Simulation summary

Task: estimate the hybrid DFT (HSE06) result for H interstitial close to the Si(001)/Si<sub>3</sub>N<sub>4</sub> interface (2.1 Å into the Si from interface 1, bonded to 1 Si at charge +1, bonded to 1 Si at charge -1) (remark: one site in one model; this method missed its lab check).
Answer: isotropic part of the 29Si hyperfine tensor at the atom with the largest spin, charge state 0 -309.3 MHz

Task: estimate the hybrid DFT (HSE06) result for an O vacancy with added 2 H near the interface of SiO2 on the polar faces of 4H-SiC (0.9 Å into the amorphous SiO2 from interface 1, the Si face, (0001), of 4H-SiC against SiO2) (remark: one site in one model; this method missed its lab check).
Answer: isotropic part of the 29Si hyperfine tensor at the atom with the largest spin, charge state +1 -558.3 MHz

Task: estimate the hybrid DFT (HSE06) result for a Si dangling bond (backed by two Si and one O) near the interface of SiO2 on Si(001) under 1.5% biaxial tension (0.8 Å into the Si from interface 2) (remark: one site in one model; this method missed its lab check).
Answer: isotropic part of the 29Si hyperfine tensor at the atom with the largest spin, charge state 0 -480.4 MHz